{"compound": "ZnHgTe₂", "space_group": "#31", "method": "r²SCAN+rVV10", "mean Bader charge (Hg) [e]": 0.17, "mean Bader charge (Zn) [e]": 0.61, "mean Bader charge (Te) [e]": -0.39}
{"compound": "Fe₂Ba₂LiN₃", "space_group": "#15", "method": "r²SCAN", "gap slope with pressure [meV/GPa]": -11.9, "computed gap slope with log volume [eV]": 0.81, "computed least direct gap slope with log volume [eV]": 0.79, "log moment slope with log volume": 0.66, "hydrostatic bulk modulus [GPa]": 68.1}
{"compound": "La₄Sb₂O", "space_group": "#139", "method": "r²SCAN+rVV10", "colour CIELAB (L*)": 65, "colour CIELAB (a*)": -1, "colour CIELAB (b*)": 7, "colour CIELAB (C*)": 7}
{"compound": "FeHfGe", "space_group": "#139", "method": "r²SCAN", "site moments (Hf) [μB]": -0.05, "site moments (Fe) [μB]": 2.77}
{"compound": "C10H13NO2S", "space_group": "P-1", "method": "r²SCAN+rVV10", "elastic constant (C11) [GPa]": 13.7, "elastic constant (C12) [GPa]": 5.3, "elastic constant (C13) [GPa]": 8.3, "elastic constant (C22) [GPa]": 20.9, "elastic constant (C23) [GPa]": 8.2, "elastic constant (C33) [GPa]": 16.4}
{"compound": "Rh₂Y₃Si₃", "space_group": "#63", "method": "r²SCAN", "bulk modulus [GPa]": 115}
{"compound": "Au₃KRb₂Sb₂", "space_group": "#166", "method": "HSE06", "computed band gap [eV]": 1.6}
{"compound": "TaTiNiO₆", "space_group": "#102", "method": "r²SCAN+U", "quadrupole coupling size (Ti) [MHz]": 21.8, "highest NQR line (Ti) [MHz]": 4.36, "field gradient Vzz (Ta) [×10²¹ V/m²]": -26.0, "field gradient's asymmetry (Ta)": 0.34, "quadrupole coupling size (Ta) [MHz]": 1994, "highest NQR line (Ta) [MHz]": 422}
{"compound": "Ga₃AuCa", "space_group": "#107", "method": "r²SCAN", "colour CIELAB (L*)": 83, "colour CIELAB (a*)": -2, "colour CIELAB (b*)": 5, "colour CIELAB (C*)": 5}
{"compound": "Bi₂PbK₂", "space_group": "#12", "method": "r²SCAN+rVV10", "field gradient Vzz (Pb) [×10²¹ V/m²]": -11.2, "field gradient's asymmetry (Pb)": 0.44}
{"compound": "Tutton salt Rb₂Mn(SeO₄)₂·6H₂O", "method": "r²SCAN+U", "electron density of states mass [m_e]": 0.40, "effective density of conduction states at 300 K [per cm³]": 6.4e+18, "distance to the next conduction band of its spin [eV]": 0.58, "distance to the conduction bottom of the other spin [eV]": 0.06, "hole density of states mass [m_e]": 10, "effective density of valence states at 300 K [per cm³]": 8.5e+20}
{"compound": "Pt₅MgP", "space_group": "#123", "method": "r²SCAN", "electrons per atom (filled shells, Pt 5d)": 9.0, "band centre from the Fermi level (filled shells, Pt 5d) [eV]": -3.35, "electrons per atom (filled shells, P 3p)": 3.5, "band centre from the Fermi level (filled shells, P 3p) [eV]": -6.07}